Relaxed structures from a DFT study of CH on S's site in free-standing monolayer GaS

They can include metastable forms and reference structures, such as a clean host or a free molecule. Learned potentials proposed many of the starting structures, and made any amorphous part.

A slab (CGa72HS71, charge +1, net moment 2 μB), relaxed in r2SCAN+rVV10:
145
Lattice="21.4627 0 0 -10.7314 18.5873 0 0 0 21" pbc="T T F"
S 3.597 2.078 7.849
S 7.165 2.068 7.882
S 10.735 2.068 7.881
S 14.302 2.063 7.877
S 17.873 2.063 7.949
S 1.81 5.173 7.851
S 5.377 5.169 7.876
S 8.947 5.165 7.88
S 12.518 5.164 7.881
S 16.088 5.172 7.884
S -3.575 8.276 7.876
S 0.009 8.277 7.865
S 3.585 8.268 7.882
S 7.159 8.262 7.881
S 10.734 8.262 7.883
S 14.31 8.266 7.882
S -5.361 11.361 7.88
S -1.783 11.362 7.882
S 1.795 11.365 7.878
S 5.371 11.359 7.882
S 8.944 11.356 7.881
S 12.526 11.356 7.881
S -7.139 14.449 7.876
S 10.736 14.443 7.887
S -3.57 14.458 7.881
S 0.004 14.458 7.879
S 3.58 14.456 7.884
S 7.149 14.45 7.878
S 5.351 17.545 7.852
S 8.935 17.544 7.946
S -5.347 17.552 7.866
S -1.779 17.555 7.877
S 1.791 17.556 7.884
S 0.028 2.081 7.953
S -1.779 5.181 7.982
S -8.922 17.553 7.981
Ga 19.671 3.099 8.936
Ga 10.73 18.582 8.938
Ga 3.65 0.042 8.954
Ga 7.172 0.003 8.953
Ga 10.733 0.004 8.957
Ga 1.881 3.149 9.005
Ga 5.381 3.107 8.951
Ga 8.949 3.104 8.958
Ga 12.511 3.102 8.959
Ga 16.05 3.118 8.959
Ga 0.072 6.237 8.955
Ga 3.594 6.203 8.951
Ga 7.162 6.199 8.957
Ga 10.729 6.198 8.959
Ga 14.289 6.208 8.958
Ga 17.848 6.236 8.956
Ga -5.369 9.303 8.958
Ga -1.777 9.302 8.955
Ga 1.8 9.306 8.954
Ga 5.374 9.295 8.959
Ga 8.944 9.289 8.959
Ga 12.518 9.292 8.959
Ga -7.148 12.381 8.959
Ga -3.571 12.394 8.957
Ga 0.008 12.396 8.956
Ga 3.583 12.389 8.957
Ga 7.155 12.38 8.96
Ga 10.733 12.366 8.959
Ga 8.936 15.439 8.959
Ga 12.538 15.437 8.956
Ga -5.351 15.492 8.955
Ga -1.78 15.492 8.956
Ga 1.789 15.488 8.957
Ga 5.36 15.486 8.956
Ga 3.572 18.583 8.956
Ga 7.097 18.553 8.967
Ga 3.637 0.041 11.391
Ga 7.168 0.004 11.393
Ga 10.733 0.005 11.395
Ga 1.668 3.026 11.425
Ga 5.348 3.103 11.392
Ga 8.941 3.102 11.397
Ga 12.516 3.101 11.399
Ga 16.073 3.118 11.394
Ga 0.066 6.226 11.392
Ga 3.574 6.177 11.392
Ga 7.155 6.195 11.395
Ga 10.727 6.196 11.398
Ga 14.29 6.207 11.396
Ga 17.855 6.218 11.394
Ga -5.367 9.299 11.398
Ga -1.778 9.299 11.394
Ga 1.799 9.301 11.394
Ga 5.369 9.289 11.397
Ga 8.942 9.288 11.398
Ga 12.518 9.291 11.398
Ga -7.15 12.385 11.398
Ga -3.571 12.394 11.394
Ga 0.008 12.395 11.394
Ga 3.583 12.389 11.395
Ga 7.156 12.384 11.399
Ga 10.733 12.367 11.397
Ga -5.354 15.493 11.393
Ga -1.781 15.493 11.394
Ga 1.79 15.489 11.394
Ga 5.364 15.489 11.398
Ga 8.948 15.459 11.395
Ga 12.526 15.452 11.394
Ga 3.577 18.585 11.397
Ga 7.112 18.561 11.391
Ga 0.006 0.201 11.489
Ga -1.611 3.002 11.494
C 0.038 2.086 12.052
S -1.769 5.148 12.333
S -8.946 17.579 12.332
S 17.914 2.073 12.37
S 8.964 17.575 12.372
S 3.558 2.077 12.466
S 7.148 2.068 12.46
S 10.733 2.067 12.471
S 14.313 2.064 12.473
S 1.789 5.138 12.464
S 5.366 5.162 12.467
S 8.943 5.164 12.473
S 12.519 5.164 12.474
S 16.091 5.171 12.467
S -3.57 8.266 12.471
S 0.007 8.271 12.476
S 3.577 8.252 12.461
S 7.156 8.259 12.472
S 10.733 8.261 12.473
S 14.311 8.265 12.473
S -5.36 11.361 12.472
S -1.784 11.36 12.466
S 1.794 11.362 12.47
S 5.369 11.358 12.472
S 8.944 11.356 12.475
S 12.525 11.357 12.474
S 10.736 14.447 12.464
S -7.145 14.458 12.47
S -3.572 14.459 12.467
S 0.004 14.458 12.471
S 3.582 14.457 12.467
S 7.157 14.46 12.473
S 5.357 17.549 12.494
S -5.352 17.554 12.473
S -1.782 17.557 12.47
S 1.792 17.557 12.466
H 0.014 2.073 13.151

A slab (CGa72HS71, charge +1, net moment 2 μB), relaxed in HSE06:
145
Lattice="21.5908 0 0 -10.7954 18.6982 0 0 0 21" pbc="T T F"
S 3.62 2.089 7.847
S 1.82 5.207 7.847
S 7.208 2.08 7.889
S 10.796 2.08 7.888
S 14.384 2.077 7.883
S 17.965 2.071 7.943
S 5.409 5.2 7.885
S 8.999 5.196 7.888
S 12.59 5.196 7.892
S 16.18 5.205 7.871
S -3.599 8.322 7.877
S 0.006 8.324 7.87
S 3.606 8.318 7.889
S 7.2 8.312 7.888
S 10.796 8.311 7.89
S 14.393 8.315 7.89
S -5.395 11.428 7.888
S -1.796 11.428 7.889
S 1.803 11.433 7.885
S 5.4 11.426 7.888
S 8.996 11.422 7.892
S 12.598 11.423 7.89
S -7.187 14.537 7.876
S -3.595 14.545 7.889
S 0.003 14.545 7.886
S 3.6 14.542 7.89
S 7.192 14.535 7.882
S 10.799 14.526 7.871
S 5.381 17.65 7.86
S 8.977 17.639 7.943
S -5.383 17.658 7.87
S -1.792 17.66 7.885
S 1.799 17.661 7.89
S 0.035 2.098 7.958
S -1.794 5.223 7.968
S -8.968 17.649 7.968
Ga 10.796 18.68 8.85
Ga 5.414 3.124 8.949
Ga 19.776 3.126 8.851
Ga 3.613 6.243 8.949
Ga 3.673 0.044 8.957
Ga 7.211 0.002 8.952
Ga 10.795 0.004 8.957
Ga 9.001 3.123 8.958
Ga 12.582 3.121 8.958
Ga 1.916 3.184 9.003
Ga 16.133 3.152 8.958
Ga 7.205 6.237 8.957
Ga 10.789 6.236 8.959
Ga 14.377 6.244 8.955
Ga 0.076 6.275 8.957
Ga 17.939 6.274 8.957
Ga 8.996 9.342 8.959
Ga 12.59 9.347 8.959
Ga -5.401 9.357 8.956
Ga -1.793 9.354 8.952
Ga 1.808 9.361 8.952
Ga 5.405 9.35 8.958
Ga 10.797 12.445 8.955
Ga -7.192 12.459 8.956
Ga -3.595 12.468 8.955
Ga 0.005 12.469 8.955
Ga 3.602 12.463 8.956
Ga 7.194 12.452 8.958
Ga 8.997 15.512 8.958
Ga 12.604 15.515 8.957
Ga -5.39 15.585 8.952
Ga -1.794 15.584 8.954
Ga 1.797 15.581 8.956
Ga 5.391 15.575 8.954
Ga 3.589 18.696 8.954
Ga 7.134 18.662 8.968
Ga 3.657 0.043 11.411
Ga 7.206 0.004 11.416
Ga 10.795 0.005 11.418
Ga 14.391 0 11.42
Ga 1.688 3.053 11.438
Ga 5.378 3.119 11.415
Ga 8.993 3.121 11.42
Ga 12.588 3.12 11.422
Ga 16.159 3.152 11.412
Ga 3.591 6.214 11.415
Ga 7.197 6.233 11.419
Ga 10.788 6.235 11.422
Ga 14.379 6.242 11.42
Ga 0.067 6.262 11.411
Ga 17.95 6.254 11.409
Ga 5.4 9.344 11.42
Ga 8.994 9.342 11.422
Ga 12.59 9.347 11.421
Ga -5.398 9.353 11.42
Ga -1.793 9.35 11.415
Ga 1.807 9.355 11.416
Ga 10.796 12.448 11.42
Ga -7.194 12.464 11.42
Ga -3.595 12.467 11.416
Ga 0.005 12.468 11.417
Ga 3.602 12.463 11.418
Ga 7.196 12.458 11.422
Ga 9.01 15.534 11.412
Ga 12.592 15.534 11.409
Ga -5.394 15.587 11.415
Ga -1.795 15.585 11.416
Ga 1.799 15.582 11.418
Ga 5.396 15.579 11.42
Ga 7.153 18.673 11.408
Ga 0.011 0.192 11.59
Ga -1.628 3.031 11.589
C 0.044 2.103 12.052
S 18.013 2.086 12.387
S -1.784 5.186 12.363
S -8.996 17.677 12.363
S 9.014 17.674 12.387
S 3.574 2.088 12.482
S 7.188 2.08 12.475
S 10.795 2.08 12.487
S 14.4 2.079 12.487
S 1.796 5.168 12.483
S 5.395 5.193 12.478
S 8.994 5.195 12.489
S 12.592 5.196 12.486
S 16.186 5.203 12.498
S -3.593 8.31 12.489
S 0.004 8.317 12.49
S 3.596 8.301 12.475
S 7.196 8.308 12.489
S 10.795 8.31 12.49
S 14.395 8.314 12.486
S -5.395 11.428 12.484
S -1.797 11.425 12.479
S 1.803 11.429 12.484
S 5.399 11.425 12.487
S 8.996 11.424 12.486
S 12.598 11.426 12.486
S -7.194 14.548 12.488
S -3.598 14.546 12.479
S 0.002 14.544 12.484
S 3.603 14.544 12.481
S 7.201 14.548 12.487
S 10.8 14.532 12.498
S -5.389 17.66 12.489
S -1.796 17.661 12.484
S 1.802 17.663 12.481
S 5.391 17.656 12.505
H 0.041 2.102 13.153

A slab (CGa72HS71, charge -1), relaxed in r2SCAN+rVV10:
145
Lattice="21.4627 0 0 -10.7314 18.5873 0 0 0 21" pbc="T T F"
S 0 2.066 7.796
S 3.572 2.067 7.832
S 14.311 2.067 7.85
S 17.891 2.065 7.834
S -1.785 5.159 7.835
S 1.786 5.158 7.837
S 5.363 5.161 7.849
S 16.102 5.161 7.848
S 0.001 8.262 7.843
S -1.788 11.359 7.848
S 1.789 11.359 7.849
S -7.156 14.458 7.849
S -3.577 14.456 7.848
S 0.001 14.457 7.849
S 3.577 14.456 7.848
S 10.732 14.461 7.847
S -8.945 17.56 7.836
S -5.365 17.555 7.842
S -1.788 17.555 7.847
S 1.789 17.555 7.847
S 5.365 17.555 7.842
S 8.946 17.559 7.832
S 7.152 2.066 7.85
S 10.731 2.067 7.851
S 8.942 5.163 7.853
S 12.522 5.163 7.853
S -3.576 8.259 7.851
S 3.577 8.259 7.852
S 7.154 8.26 7.854
S 10.732 8.261 7.855
S 14.31 8.26 7.853
S -5.366 11.358 7.851
S 5.367 11.358 7.852
S 8.943 11.36 7.853
S 12.52 11.36 7.853
S 7.157 14.459 7.851
Ga 3.565 0.009 8.917
Ga 7.147 0 8.92
Ga 10.732 -0.001 8.921
Ga 14.316 0 8.92
Ga 17.899 0.007 8.917
Ga 5.342 3.088 8.921
Ga 8.937 3.095 8.924
Ga 12.526 3.095 8.924
Ga 16.121 3.089 8.92
Ga -3.557 6.18 8.922
Ga 0 6.182 8.92
Ga 3.558 6.18 8.922
Ga 7.144 6.19 8.925
Ga 10.732 6.193 8.926
Ga 14.32 6.189 8.924
Ga -5.359 9.29 8.925
Ga -1.784 9.287 8.921
Ga 1.785 9.287 8.922
Ga 5.36 9.29 8.926
Ga 8.941 9.295 8.926
Ga 12.523 9.295 8.926
Ga -7.154 12.399 8.924
Ga -3.576 12.392 8.922
Ga 0 12.39 8.922
Ga 3.577 12.392 8.922
Ga 7.154 12.398 8.925
Ga 10.732 12.404 8.924
Ga -8.946 15.514 8.92
Ga -5.369 15.496 8.919
Ga -1.79 15.491 8.921
Ga 1.791 15.491 8.921
Ga 5.369 15.497 8.92
Ga 8.947 15.515 8.92
Ga -0.002 0.025 8.954
Ga -1.767 3.086 8.954
Ga 1.768 3.085 8.955
Ga 3.558 0.013 11.359
Ga 7.145 0.001 11.357
Ga 10.732 -0.001 11.358
Ga 14.319 0.001 11.357
Ga 17.907 0.01 11.359
Ga -0.001 0.224 11.397
Ga -1.594 2.985 11.398
Ga 1.596 2.985 11.399
Ga 5.318 3.085 11.358
Ga 8.932 3.093 11.361
Ga 12.531 3.093 11.361
Ga 16.145 3.086 11.357
Ga -3.542 6.161 11.359
Ga 0 6.173 11.361
Ga 3.543 6.161 11.359
Ga 7.14 6.187 11.361
Ga 10.732 6.192 11.362
Ga 14.324 6.187 11.36
Ga -5.356 9.287 11.361
Ga -1.784 9.285 11.359
Ga 1.785 9.284 11.359
Ga 5.356 9.287 11.362
Ga 8.94 9.296 11.363
Ga 12.524 9.296 11.362
Ga -7.155 12.404 11.361
Ga -3.576 12.392 11.359
Ga 0.001 12.389 11.359
Ga 3.577 12.392 11.359
Ga 7.156 12.403 11.361
Ga 10.732 12.409 11.36
Ga -8.955 15.536 11.357
Ga -5.371 15.498 11.357
Ga -1.791 15.491 11.358
Ga 1.791 15.491 11.358
Ga 5.372 15.498 11.357
Ga 8.957 15.537 11.357
C 0 2.065 12.108
S 3.541 2.067 12.421
S 7.14 2.066 12.425
S 10.732 2.065 12.43
S 14.323 2.066 12.425
S 17.923 2.066 12.418
S -1.771 5.13 12.42
S 1.772 5.13 12.419
S 5.356 5.157 12.43
S 8.94 5.162 12.433
S 12.524 5.162 12.432
S 16.108 5.157 12.43
S -3.571 8.249 12.426
S 3.571 8.249 12.427
S 0 8.258 12.431
S 7.152 8.259 12.433
S 10.732 8.261 12.434
S 14.312 8.258 12.432
S -5.366 11.359 12.431
S -1.789 11.358 12.431
S 1.789 11.358 12.431
S 5.366 11.359 12.432
S 8.944 11.363 12.432
S 12.52 11.363 12.432
S -7.161 14.469 12.426
S -3.579 14.458 12.43
S 0 14.457 12.43
S 3.579 14.458 12.43
S 7.163 14.469 12.425
S 10.732 14.47 12.429
S -8.962 17.586 12.416
S -5.368 17.556 12.428
S -1.789 17.556 12.43
S 1.791 17.556 12.43
S 5.369 17.557 12.428
S 8.963 17.585 12.42
H 0 2.064 13.204

A slab (CGa72HS71, charge -2, net moment 1 μB), relaxed in r2SCAN+rVV10:
145
Lattice="21.4627 0 0 -10.7314 18.5873 0 0 0 21" pbc="T T F"
S 0.004 2.065 7.799
S 3.576 2.063 7.833
S 10.736 2.066 7.848
S 14.313 2.067 7.85
S 17.893 2.065 7.829
S -1.785 5.156 7.832
S 1.789 5.157 7.836
S 5.365 5.158 7.848
S -3.576 8.257 7.849
S 0.002 8.26 7.843
S 3.578 8.257 7.847
S 7.156 8.26 7.849
S 10.731 8.262 7.848
S 14.312 8.261 7.85
S -5.363 11.355 7.848
S -1.786 11.358 7.849
S 1.79 11.355 7.843
S 8.945 11.358 7.849
S -7.154 14.458 7.849
S -3.573 14.456 7.847
S 0 14.457 7.846
S 3.581 14.457 7.843
S 7.158 14.459 7.846
S 10.736 14.461 7.846
S -8.941 17.558 7.834
S -5.36 17.552 7.848
S -1.785 17.552 7.848
S 1.789 17.554 7.849
S 5.366 17.554 7.842
S 8.948 17.558 7.835
S 7.154 2.066 7.85
S 8.945 5.161 7.855
S 12.522 5.161 7.85
S 16.101 5.161 7.851
S 5.367 11.358 7.852
S 12.523 11.359 7.854
Ga 3.571 0.005 8.919
Ga 7.157 0.005 8.926
Ga 10.728 0.005 8.927
Ga 14.316 0.003 8.922
Ga 17.896 0.01 8.918
Ga 5.346 3.085 8.921
Ga 8.941 3.087 8.928
Ga 12.526 3.093 8.924
Ga 16.121 3.084 8.922
Ga -3.554 6.184 8.922
Ga -0.002 6.181 8.919
Ga 3.565 6.183 8.922
Ga 7.144 6.193 8.926
Ga 10.738 6.201 8.928
Ga 14.31 6.195 8.927
Ga -5.359 9.29 8.923
Ga -1.786 9.285 8.922
Ga 1.787 9.287 8.918
Ga 5.362 9.284 8.924
Ga 8.943 9.294 8.922
Ga 12.52 9.285 8.927
Ga -7.145 12.401 8.927
Ga -3.581 12.394 8.926
Ga 0.008 12.395 8.924
Ga 3.569 12.397 8.923
Ga 7.16 12.401 8.924
Ga 10.729 12.404 8.925
Ga -8.942 15.513 8.92
Ga -5.367 15.485 8.925
Ga -1.787 15.489 8.922
Ga 1.791 15.481 8.923
Ga 5.37 15.494 8.917
Ga 8.948 15.507 8.92
Ga 0.005 0.022 8.954
Ga -1.768 3.085 8.953
Ga 1.773 3.083 8.955
Ga 3.562 0.01 11.358
Ga 7.154 0.006 11.358
Ga 10.728 0.005 11.358
Ga 14.319 0.005 11.355
Ga 17.904 0.014 11.357
Ga 0.004 0.222 11.393
Ga -1.593 2.984 11.397
Ga 1.6 2.984 11.397
Ga 5.322 3.082 11.36
Ga 8.936 3.085 11.361
Ga 12.531 3.092 11.363
Ga 16.146 3.081 11.357
Ga -3.539 6.164 11.357
Ga -0.002 6.172 11.358
Ga 3.551 6.164 11.356
Ga 7.141 6.191 11.358
Ga 10.739 6.2 11.36
Ga 14.315 6.193 11.358
Ga -5.355 9.286 11.363
Ga -1.786 9.282 11.356
Ga 1.787 9.284 11.358
Ga 5.359 9.281 11.358
Ga 8.942 9.294 11.363
Ga 12.521 9.286 11.36
Ga -7.146 12.405 11.36
Ga -3.581 12.394 11.357
Ga 0.009 12.394 11.356
Ga 3.57 12.397 11.355
Ga 7.162 12.406 11.357
Ga 10.729 12.408 11.357
Ga -8.951 15.535 11.359
Ga -5.37 15.487 11.358
Ga -1.788 15.489 11.362
Ga 1.792 15.482 11.357
Ga 5.373 15.496 11.357
Ga 8.958 15.529 11.355
C 0.003 2.064 12.105
S 3.544 2.064 12.422
S 7.142 2.067 12.43
S 10.736 2.066 12.437
S 14.324 2.067 12.427
S 17.926 2.066 12.423
S -1.77 5.127 12.421
S 1.775 5.129 12.416
S 5.358 5.155 12.429
S 8.942 5.161 12.431
S 12.524 5.16 12.435
S 16.109 5.156 12.427
S -3.57 8.247 12.428
S 3.573 8.248 12.427
S 0.002 8.256 12.427
S 7.154 8.259 12.434
S 10.73 8.263 12.438
S 14.314 8.259 12.435
S -5.363 11.355 12.435
S -1.785 11.356 12.431
S 1.791 11.352 12.433
S 5.368 11.358 12.426
S 8.945 11.361 12.432
S 12.522 11.362 12.43
S -7.161 14.467 12.429
S -3.574 14.456 12.435
S 0.002 14.457 12.435
S 3.584 14.458 12.433
S 7.164 14.468 12.426
S 10.735 14.469 12.429
S -8.959 17.585 12.418
S -5.363 17.553 12.429
S -1.786 17.553 12.435
S 1.792 17.554 12.431
S 5.371 17.555 12.427
S 8.966 17.584 12.414
H 0.001 2.062 13.201

A slab (CGa72HS71, charge -2, net moment 1 μB), relaxed in r2SCAN+rVV10:
145
Lattice="21.4627 0 0 -10.7314 18.5873 0 0 0 21" pbc="T T F"
S 0 2.064 7.798
S 3.572 2.064 7.832
S 7.153 2.066 7.849
S 10.729 2.066 7.847
S 14.312 2.066 7.845
S 17.89 2.063 7.833
S -1.786 5.158 7.837
S 1.788 5.157 7.831
S 8.943 5.16 7.848
S 16.101 5.158 7.846
S -3.576 8.258 7.847
S 0.001 8.261 7.843
S 3.579 8.258 7.848
S 7.153 8.26 7.849
S 10.734 8.261 7.847
S 14.309 8.259 7.849
S -1.788 11.355 7.842
S 1.789 11.358 7.846
S 5.367 11.354 7.847
S 12.52 11.356 7.849
S -7.155 14.457 7.847
S -3.579 14.457 7.843
S 0.002 14.456 7.844
S 3.576 14.454 7.844
S 7.158 14.457 7.846
S 10.73 14.459 7.845
S -8.945 17.556 7.837
S -5.364 17.553 7.843
S -1.787 17.553 7.846
S 1.788 17.552 7.844
S 5.362 17.551 7.845
S 8.945 17.557 7.832
S 5.364 5.161 7.852
S 12.52 5.161 7.855
S -5.365 11.358 7.852
S 8.943 11.358 7.854
Ga 3.57 0.008 8.92
Ga 7.149 0.001 8.921
Ga 10.738 0.004 8.924
Ga 14.308 0.004 8.921
Ga 17.897 0.004 8.919
Ga 5.345 3.084 8.922
Ga 8.938 3.093 8.923
Ga 12.526 3.085 8.926
Ga 16.119 3.086 8.919
Ga -3.564 6.184 8.922
Ga 0.006 6.182 8.919
Ga 3.556 6.184 8.922
Ga 7.155 6.195 8.926
Ga 10.724 6.199 8.927
Ga 14.322 6.192 8.925
Ga -5.361 9.284 8.925
Ga -1.785 9.287 8.917
Ga 1.789 9.286 8.921
Ga 5.361 9.29 8.922
Ga 8.945 9.284 8.927
Ga 12.522 9.293 8.922
Ga -7.159 12.398 8.924
Ga -3.567 12.396 8.923
Ga -0.006 12.393 8.921
Ga 3.585 12.391 8.923
Ga 7.148 12.4 8.925
Ga 10.737 12.401 8.924
Ga -8.946 15.504 8.922
Ga -5.368 15.493 8.917
Ga -1.788 15.48 8.922
Ga 1.79 15.489 8.918
Ga 5.37 15.484 8.921
Ga 8.945 15.511 8.919
Ga -0.002 0.022 8.954
Ga -1.769 3.083 8.954
Ga 1.77 3.086 8.952
Ga 3.562 0.012 11.359
Ga 7.146 0.003 11.355
Ga 10.738 0.004 11.355
Ga 14.31 0.006 11.354
Ga 17.903 0.008 11.358
Ga -0.002 0.223 11.396
Ga -1.595 2.983 11.396
Ga 1.596 2.985 11.397
Ga 5.321 3.081 11.357
Ga 8.933 3.093 11.362
Ga 12.531 3.084 11.358
Ga 16.143 3.083 11.359
Ga -3.549 6.164 11.356
Ga 0.006 6.173 11.359
Ga 3.541 6.163 11.357
Ga 7.152 6.193 11.357
Ga 10.724 6.198 11.359
Ga 14.326 6.19 11.357
Ga -5.357 9.281 11.357
Ga -1.785 9.284 11.357
Ga 1.789 9.283 11.355
Ga 5.358 9.286 11.362
Ga 8.944 9.285 11.358
Ga 12.523 9.293 11.362
Ga -7.16 12.403 11.357
Ga -3.567 12.395 11.354
Ga -0.007 12.392 11.354
Ga 3.585 12.391 11.354
Ga 7.149 12.405 11.358
Ga 10.737 12.406 11.356
Ga -8.955 15.527 11.356
Ga -5.371 15.495 11.357
Ga -1.789 15.481 11.355
Ga 1.791 15.489 11.358
Ga 5.373 15.486 11.354
Ga 8.955 15.534 11.358
C 0 2.064 12.106
S 3.54 2.067 12.422
S 7.142 2.066 12.427
S 10.729 2.065 12.434
S 14.324 2.066 12.429
S 17.922 2.064 12.419
S -1.772 5.13 12.416
S 1.773 5.127 12.422
S 5.357 5.157 12.425
S 8.94 5.159 12.435
S 12.523 5.16 12.427
S 16.108 5.154 12.43
S -3.571 8.248 12.426
S 3.573 8.248 12.427
S 0.001 8.258 12.427
S 7.152 8.259 12.435
S 10.735 8.261 12.437
S 14.311 8.258 12.433
S -5.365 11.358 12.427
S -1.788 11.353 12.432
S 1.789 11.357 12.429
S 5.366 11.355 12.433
S 8.943 11.361 12.428
S 12.52 11.359 12.433
S -7.161 14.466 12.426
S -3.58 14.458 12.432
S 0.002 14.456 12.432
S 3.577 14.455 12.431
S 7.164 14.467 12.428
S 10.73 14.467 12.43
S -8.963 17.583 12.416
S -5.367 17.554 12.428
S -1.789 17.554 12.43
S 1.789 17.552 12.432
S 5.365 17.553 12.425
S 8.962 17.584 12.419
H 0.003 2.065 13.202

A slab (CGa72HS71, charge +1), relaxed in HSE06:
145
Lattice="21.5908 0 0 -10.7954 18.6982 0 0 0 21" pbc="T T F"
S 0.104 2.018 7.741
S 17.899 2.021 7.794
S 3.595 2.084 7.836
S 7.196 2.078 7.827
S 10.79 2.078 7.825
S 14.386 2.081 7.829
S 1.826 5.197 7.806
S 5.406 5.195 7.824
S 8.993 5.195 7.828
S 12.581 5.198 7.826
S 16.165 5.21 7.796
S -1.797 5.303 7.794
S -3.605 8.316 7.828
S 0.009 8.317 7.821
S 3.606 8.315 7.829
S 7.198 8.312 7.83
S 10.79 8.314 7.829
S 14.384 8.321 7.826
S -5.401 11.431 7.825
S -1.799 11.424 7.825
S 1.802 11.43 7.824
S 5.399 11.426 7.829
S 8.996 11.425 7.83
S 12.593 11.43 7.828
S -7.198 14.544 7.827
S -3.599 14.543 7.825
S 0.001 14.543 7.826
S 3.597 14.539 7.824
S 7.197 14.534 7.829
S 10.798 14.536 7.825
S 5.397 17.648 7.821
S 9.007 17.635 7.806
S -9.003 17.659 7.836
S -5.402 17.662 7.821
S -1.799 17.66 7.825
S 1.802 17.661 7.825
Ga -1.78 3.105 7.938
Ga 10.791 -0.002 8.892
Ga 5.406 3.118 8.898
Ga 8.989 3.118 8.896
Ga 12.57 3.122 8.894
Ga 16.125 3.172 8.893
Ga 3.629 6.245 8.897
Ga 7.2 6.237 8.898
Ga 10.778 6.241 8.897
Ga 0.101 6.27 8.902
Ga 14.353 6.257 8.89
Ga 17.91 6.264 8.893
Ga -1.793 9.358 8.893
Ga 1.817 9.364 8.894
Ga 5.407 9.353 8.9
Ga 8.992 9.352 8.899
Ga 12.579 9.36 8.897
Ga 16.176 9.368 8.894
Ga -7.202 12.471 8.896
Ga -3.599 12.47 8.892
Ga 0.002 12.468 8.892
Ga 3.602 12.463 8.896
Ga 7.198 12.456 8.9
Ga 10.793 12.461 8.898
Ga 9.001 15.549 8.897
Ga -8.993 15.574 8.898
Ga -5.398 15.586 8.892
Ga -1.8 15.583 8.892
Ga 1.799 15.579 8.892
Ga 5.394 15.559 8.894
Ga 7.216 18.592 8.902
Ga -7.193 18.696 8.904
Ga -3.602 18.696 8.892
Ga 3.594 18.688 8.893
Ga 1.863 3.164 8.958
Ga 10.786 18.619 8.958
Ga 16.16 3.166 11.35
Ga 17.933 6.237 11.349
Ga 3.599 0 11.364
Ga 7.193 -0.001 11.355
Ga 10.792 -0.001 11.354
Ga 0.007 0.179 11.415
Ga 1.648 3.022 11.415
Ga 5.377 3.114 11.359
Ga 8.985 3.116 11.359
Ga 12.578 3.121 11.357
Ga 0.077 6.248 11.36
Ga 3.605 6.217 11.363
Ga 7.194 6.234 11.361
Ga 10.779 6.24 11.359
Ga 14.36 6.253 11.357
Ga 5.401 9.348 11.363
Ga -1.793 9.352 11.351
Ga 1.814 9.357 11.358
Ga 8.991 9.352 11.362
Ga 12.58 9.36 11.36
Ga 16.181 9.361 11.357
Ga -7.203 12.476 11.359
Ga -3.599 12.469 11.354
Ga 0.003 12.466 11.355
Ga 3.602 12.464 11.359
Ga 7.2 12.463 11.363
Ga 10.793 12.468 11.361
Ga -9.004 15.601 11.359
Ga -5.399 15.586 11.355
Ga -1.8 15.583 11.354
Ga 1.8 15.579 11.355
Ga 5.398 15.565 11.358
Ga 9.013 15.585 11.363
Ga 7.223 18.624 11.36
Ga 3.599 18.691 11.351
C 0.091 2.025 12.186
Ga -1.573 2.986 12.204
S 3.569 2.081 12.401
S 7.186 2.077 12.419
S 10.794 2.077 12.423
S 14.405 2.083 12.408
S 17.976 2.056 12.379
S -1.788 5.219 12.379
S 1.801 5.163 12.42
S 5.397 5.19 12.428
S 8.991 5.193 12.427
S 12.586 5.196 12.423
S 16.173 5.206 12.439
S -3.597 8.298 12.408
S 0.004 8.309 12.419
S 3.597 8.302 12.421
S 7.196 8.309 12.429
S 10.792 8.313 12.428
S 14.388 8.317 12.423
S -5.398 11.428 12.423
S -1.799 11.42 12.418
S 1.8 11.427 12.424
S 5.398 11.427 12.427
S 8.997 11.428 12.429
S 12.593 11.432 12.427
S -3.598 14.542 12.419
S 0.001 14.543 12.419
S 3.599 14.542 12.424
S 7.204 14.549 12.421
S 10.799 14.546 12.428
S -7.202 14.553 12.419
S -9.014 17.684 12.401
S -5.397 17.659 12.425
S -1.798 17.66 12.419
S 1.805 17.663 12.418
S 5.401 17.656 12.419
S 9.024 17.673 12.42
H 0.306 1.901 13.259
